compound; space group; method; binding energy of the lowest Q = 0 exciton [eV]; lowest bright exciton energy [eV]
triclinic CH3N3O2Se; No. 2; HSE06+BSE; 3.292; 3.086